Calculated properties

[DFT (PBEsol)] GeO3S (space group P21/m) (remark: without LO-TO splitting): top zone-centre optical mode = 919 1/cm
[DFT (PBE)] gallium aluminum oxide GaAlO3 (space group R32), +3.6% uniaxial deformation along [0001]: mean transverse strain ε_trans = -0.672 %
[GW (G0W0@PBE)] InGa2N3 (space group I-4m2), +1% uniaxial strain along [001]: theoretical min. direct gap = 1.409 eV
[DFT (LDA)] Ge3N4 (space group I-43d), +2.4% uniaxial strain along [110]: E_strain = 5.960 meV atom⁻¹, applied uniaxial stress (σ > 0 for tension) = 7.376 GPa
[DFT (PBEsol)] ordered AlAs0.5Sb0.5 (space group P-4m2), -3% uniaxial deformation along [100]: unit-cell parameter c = 6.003 Å, theoretical density = 4.076 g/cm^3, mean nearest-neighbour distance = 2.515 Å, shortest Al–X distance (X in the first shell) = 2.476 Å, largest Al–ligand distance in the first coordination shell = 2.625 Å, mean transverse strain ε_trans = 0.763 %
[DFT (r2SCAN)] barium monosilicide (BaSi) (space group Cmcm), at 1 gigapascals: density of states within about 0.2 eV of the Fermi energy = 0.241 states/eV per atom
[DFT (r2SCAN)] CN3Zr4 (space group Pm-3m), at 7.5 gigapascals: mean atomic volume = 12.0 A^3/atom
[PET-OMat-S (machine-learned potential)] sodium antimonide NaSb (space group P4/mmm), biaxial ε_∥ = +1%, (001) plane: frequency of the lowest Γ-point optical mode (negative values denote imaginary frequencies) = 105.1 1/cm
[DFT (r2SCAN)] ZrNi6Si6 (space group P6/mmm): ΔE_f = -0.55 eV/atom
[DFT (LDA)] alpha-lithium aluminium oxide (space group R-3m) (remark: without LO-TO splitting): top zone-centre optical mode = 727 1/cm
[DFT (PBEsol)] Y3AlP4 (space group Pm-3m): density of states within about 0.2 eV of the Fermi energy = 0.194 states/eV per atom, Voigt–Reuss–Hill shear modulus = 52.87 GPa, Hill Young's modulus E_H = 132.1 GPa, c11 = 205.8 GPa, c12 = 28.57 GPa, c44 = 36.91 GPa
[MACE-MPA-0 (machine-learned potential)] tantalum niobium nitride TaNb2N3 (space group P-6m2), -1% uniaxial deformation along [11-20]: mean atomic volume = 10.9 A^3/atom